{"compound": "AlN", "space_group": "P63mc", "system": "N vacancy at the I2 stacking fault on (0001), charge +1", "method": "PBEsol on r²SCAN geometries", "remark": "not checked against measurements", "dopant segregation energy at the site closest to the fault plane, taken from the side of the polar fault with the lower dopant energy, negative values meaning segregation is favored [eV]": 0.199, "dopant segregation energy at the most favorable site near the fault, taken from the side of the polar fault with the lower dopant energy, negative values meaning segregation is favored [eV]": 0.048}
{"compound": "rhombohedral perovskite LAO", "system": "Cu atom occupying an Al lattice site, most stable configuration of each charge state", "method": "DFT-HSE06", "remark": "rough, as the host's stress is far from linear; not checked against measurements", "change in charged-state formation energy at EF = VBM, q = -2, hydrostatic ΔV/V = -1.5% [meV]": 282, "change in charged-state formation energy at EF = VBM, q = -2, hydrostatic ΔV/V = +1.5% [meV]": -280, "change in defect formation energy at +2% biaxial strain in the (001) plane for charge state -2, with the Fermi level at the VBM [meV]": -852, "E_form(ε = -1%) − E_form(ε = 0), uniaxial σ ∥ [100], q = -2, EF = EV, lowest-energy orientation [meV]": -95, "E_form(ε = +1%) − E_form(ε = 0), uniaxial σ ∥ [100], q = -2, EF = EV, lowest-energy orientation [meV]": -148}
{"compound": "bare (110) face of molybdenum", "system": "reaction Ru(tmm)(CO)3 → Ru(tmm)(CO)2* + CO* (Ru(tmm)(CO)3 = tricarbonyl(trimethylenemethane)ruthenium) at a full inhibitor layer of acetylacetone (enol) (bound by Hacac → C5H7O2* + ½ H2; 3.3 per nm²), less one molecule per cell,, 1.54 nm² slab cell, gas phase at 10 Pa", "method": "transition-state theory on r²SCAN+rVV10", "remark": "not checked against measurements; from a constrained structure, not a true saddle; the top may be a constrained point on the way into the layer; with estimated vibrations", "Ea(from adsorbed state, 250 °C) in the Arrhenius rate law [eV]": 0.63, "log10 of the attempt frequency for reaction from the adsorbed state in s⁻¹ at 250 °C": 13.5, "log10 of the forward rate constant from the adsorbed state (s⁻¹) at 250 °C": 7.4, "log10 of the reverse rate constant in s⁻¹ at 250 °C": -0.1, "log10(r_fwd / s⁻¹) per site at 250 °C, reverse reaction neglected": -0.4}
{"compound": "amorphous In-Ga-Zn-O (In:Ga:Zn = 5:1:6)", "system": "O atom (bonded to 4 Zn; 2.61 Å from the defect) at an O vacancy (charge +2; the missing O was bonded to 1 In, 1 Ga and 2 Zn; nearest metals Zn at 2.0 Å, Ga at 2.1 Å, In at 2.3 Å, Zn at 2.8 Å and Zn at 3.0 Å)", "method": "LAK on r²SCAN geometries", "remark": "such values missed their lab check; a learned potential made the glass", "¹⁷O C_Q [MHz]": -1.99}